Simulation summary

| Crystal | System | Theory | Remark | Result |
|---|---|---|---|---|
| reaction Ru(C2H5)Cp(CO)2* → Ru(CH3CH)Cp(CO)2* + H* on Ru(0001) precovered with 3.8 NH per nm² | surface cell area 1.59 nm² | harmonic transition-state theory on r²SCAN+rVV10//rev-vdW-DF2 | the same calculation in rev-vdW-DF2 missed its lab check on clean surfaces' barriers; may be too fast, as any rise to the separated fragments isn't counted | log10 of the forward rate constant in s⁻¹ (200 °C) 8.4; log10 of the forward rate constant in s⁻¹ (300 °C) 9.3; log10 of the forward rate constant in s⁻¹ (400 °C) 9.9; log10 of the reaction probability per collision from the gas (300 °C, if the layer doesn't block it) 0.0 |
| dissociative electron ionisation of isolated As(OH)3 (products: As(OH)2, OH⁺, 2 e⁻) | - | ωB97M-V//ωB97X-D3(BJ) | not checked against measurements | thermochemical threshold energy at 0 K 16.87 eV |
| β-Si3N4 | missing N atom paired with Ge substituting for Si, charge 0, spin 1/2, on the N site with 3 Si at a mean 1.73 Å, about Cs symmetry, nucleus: Ge with 3 N at 1.90 to 1.95 Å, part of the defect, 2.71 Å from the atom with the most spin | r²SCAN on HSE06 geometries | - | quadrupole coupling eQVzz/h of ⁷³Ge 30.5 MHz; net spin on the atom (in its Voronoi cell) 0.083 electrons |
| amorphous HfO2 between TiN(001) electrodes with 5.2 more O per nm² | Hf atom (bonded to 7 O at 2.03 to 2.82 Å; 3.0 Å from the defect's centre; 2.8 Å into the amorphous HfO2 from the electrode's outer plane) at F on N's site (in the electrode's outer plane) in a stack | PBEsol ΔSCF on r²SCAN geometries | atoms' shifts narrowly missed their lab check; one small model of the interface; the stack has a lower, rebuilt form; includes a wider rearrangement of the stack; atoms move off their sites; the shift's zero is unsure by a few tenths of an eV; the frozen core made Hf's shifts 21% too large in test molecules | core-level Hf 4f binding-energy shift (relative to the mean line 3 to 5.5 Å from the metal in the amorphous HfO2 without the defect) 0.26 eV; initial-state part of the Hf 4f shift (relative to the mean line 3 to 5.5 Å from the metal in the amorphous HfO2 without the defect) 0.53 eV; final-state (screening) part of the Hf 4f shift (relative to the mean line 3 to 5.5 Å from the metal in the amorphous HfO2 without the defect) -0.27 eV |